Simulation summary

orthorhombic Mn2TeCl2(121) [Ibam, No. 72] | r²SCAN+rVV10 (remark: perhaps lowered by a distortion) | surface formation energy 0.3 J m⁻²